r2SCAN+D3(BJ) run on LaYO2H2 (P-4m2), 1 + 1 superlattice (remark: doubtful) finished: me* = 0.64 m₀
TASK run on BaLuO2Cl (P4mm, #99) finished: me* = 0.74 m₀
SCAN run on LaHfBiO6 (P312, #149) finished: me* = 0.60 m₀
HSE06+D3(BJ) run on ZrTiO4Br4 (C2, #5) (remark: doubtful) finished: me* = 4.38 m₀
HSE06 run on Mg2ZnCdSe4 (Cm, #8) finished: me* = 0.17 m₀
LDA run on Sb4O4SeS (Pm, #6) (remark: doubtful) finished: me* = 0.42 m₀
r²SCAN run on Mg2HgZnTeS3 (Cm, #8) finished: me* = 0.20 m₀
PBEsol run on Sc2InGa2N5 (C2/m) finished: me* = 0.54 m₀
PBEsol run on LiLuC2O6 (R-3, #148) finished: me* = 1.01 m₀
r²SCAN run on MgCdZn2O4 (Cmmm, #65) finished: me* = 0.22 m₀
LDA run on AgGa3P2Se2 (P-4m2, #115) finished: me* = 0.07 m₀
r2SCAN+D4 run on BaLaCuS2Se (Cmcm, #63) finished: me* = 0.71 m₀